DFT results

- amorphous InGaZnO4 of low density (4.75 g/cm³), Ga atom (with a share of the trapped electrons; neighbours O at 1.87, 1.89 and 1.94 Å; nearest metal Ga at 2.42 Å; 3.14 Å from the defect) at interstitial H (charge -1; as a hydroxyl; nearest metals Ga at 2.4 Å, Zn at 2.6 Å, In at 2.6 Å, Ga at 3.0 Å and Ga at 3.1 Å): r²SCAN (remark: such values missed their lab check; a learned potential made the glass; metals trap two of the electrons, and in HSE06 such forms are almost never as stable as charge +1; includes a lasting rearrangement of the glass; the sign means little, as η is near 1) NQCC C_Q for Ga-71 19.0 MHz, electric-field-gradient (EFG) asymmetry η 0.91